Computed values

crystal  theory  remark  thermodynamic energy threshold E_thr at 0 K [eV]
gas-phase dissociative ionization e⁻ + W(OMe)3 → W(OMe)2 + OCH3⁺ (rearranged) + 2 e⁻  r2SCAN-D4//ωB97X-D3(BJ)  not checked against measurements; a ground state's spin is unsure  11.26